Task: estimate the DFT (PBE) result for an As dopant on a Ge site (AsGe) (site 3 of 3) in GeSi₃ (P3, no. 143) (1 in 9).
Answer: cell length a 6.754 Å, cell length c 6.421 Å, mean dopant–neighbour distance over the 4 closest atoms 2.477 Å and change in average atomic volume 0.030 %

Q: What does r2SCAN meta-GGA give for NaTaO3 (R-3c)?
A: The cell length a is 5.492 Å, the cell length c is 13.59 Å, the density is 7.070 g/cc, the mean nearest-neighbour (NN) spacing is 2.062 Å and the avg. distance from Na to its 3 NNs is 2.380 Å.
Measurements on NaTaO3 (Pnma) find a density of 7.127 g/cm³ (single crystal).

Q: What does DFT (PBEsol) give for a Cl dopant on an O site (ClO) in tetragonal GeO₂ (1 in 16)?
A: The cell length a is 4.560 Å, the cell length c is 2.955 Å, the mean dopant–neighbour distance over the 3 closest atoms is 2.283 Å and the change in average atomic volume is 8.532 %.

Task: estimate the DFT (PBEsol) result for a Nb dopant on a Zr site (NbZr) in ZrNi₄Zn (F4̄3m, no. 216) (1 in 4).
Answer: cell length a 6.660 Å, mean dopant–neighbour distance over the 16 closest atoms 2.765 Å and change in average atomic volume -1.085 %

Q: What does DFT (PBE) give for FePtAs (P-62m)?
A: The cell length a is 7.382 Å, the cell length c is 2.852 Å, the density is 12.06 g/cc, the mean nearest-neighbour (NN) spacing is 2.504 Å and the avg. distance from As to its 11 NNs is 2.733 Å.

Q: What does DFT (PBE) give for Ta₃Nb₂C₅ (I4/mmm, no. 139)?
A: The cell length a is 3.170 Å and the cell length c is 22.39 Å.

Task: estimate the DFT (PBEsol) result for an As dopant on a Ge site (AsGe) (9-fold site) in HfTiSiGe (Pm, no. 6) (25% As).
Answer: cell length a 5.146 Å, b-axis lattice constant 3.767 Å, cell length c 6.701 Å, mean dopant–neighbour distance over the 9 closest atoms 2.706 Å and change in average atomic volume 0.056 %

Task: estimate the r2SCAN meta-GGA result for trirutile Li₂TiF₆.
Answer: cell length a 4.623 Å and cell length c 8.877 Å
Experiment gives it a = 4.63 Å (trirutile).

Q: What does DFT (PBE) give for In₆AsSb₅ (P4̄m2, no. 115)?
A: The cell length a is 4.646 Å and the cell length c is 19.63 Å.

Task: estimate the rev-vdW-DF2 result for a Sc dopant on a Mo site (ScMo) in WMoTe₄ (P6̄m2, no. 187) (1 in 4).
Answer: cell length a 3.564 Å, cell length c 14.05 Å, mean dopant–neighbour distance over the 6 closest atoms 2.848 Å and change in average atomic volume 1.514 %

Task: estimate the DFT (PBE) result for Lu₂HgCd (I4/mmm, no. 139).
Answer: cell length a 5.179 Å, cell length c 7.338 Å, density 11.19 g/cc, mean nearest-neighbour (NN) spacing 3.173 Å and avg. distance from Lu to its 8 NNs 3.173 Å

Task: estimate the DFT (PBEsol) result for LaCu₂Si₂ (I4/mmm, no. 139).
Answer: cell length a 4.115 Å and cell length c 9.807 Å
When it is measured, a = 4.152, c = 9.932 Å (ThCr2Si2 type, powder, 300 K, X-ray diffraction).